Computed values

With r2SCAN meta-GGA, we obtain for CsNaPdI₂Br₄ in I-4m2, tetragonal (pressure: 6 GPa) a relative volume variation of -19.12 %.

Calculations on Cd3SeTe2 in P3m1 (at 1.5 GPa) with DFT-LDA yield a relative volume variation of -2.800 %.

With DFT (PBEsol), we obtain for NbMoN₂ in P-6m2, hexagonal (pressure: 5 GPa) a relative volume variation of -1.363 %.

Calculations on Sn₂ZrTiO₆ in P4/mmm, tetragonal (pressure: 12 GPa) with DFT (PBEsol) yield a relative volume variation of -5.804 %.

Calculations on K₃NaCrCl₆ in R-3m, rhombohedral (pressure: 4 GPa) with r2SCAN meta-GGA yield a relative volume variation of -14.94 %.

Calculations on RuPt in P-6m2, hexagonal (pressure: 8 GPa) with r2SCAN meta-GGA yield a relative volume variation of -2.454 %.

Calculations on ordered HgSe₀.₅Te₀.₅ in R3m, rhombohedral (pressure: 3 GPa) with DFT (PBEsol) yield a relative volume variation of -5.523 %.

Calculations on Na5LiSe6 in P-62m (at 6 GPa) with DFT (PBEsol) yield a relative volume variation of -14.79 %.

With DFT (PBE), we obtain for NiAu₂InSn in P3m1, trigonal (pressure: 4.5 GPa) a relative volume variation of -4.973 %.

Calculations on ordered W₀.₅Mo₀.₅ in R-3m, rhombohedral (pressure: 6 GPa) with DFT (PBEsol) yield a relative volume variation of -2.093 %.

Calculations on ordered AlP₀.₅Sb₀.₅ in P4/mmm, tetragonal (pressure: 1.5 GPa) with DFT (PBEsol) yield a relative volume variation of -1.763 %.

With DFT (PBEsol), we obtain for Y₂AgGa in P4/mmm, tetragonal (pressure: 3 GPa) a relative volume variation of -3.687 %.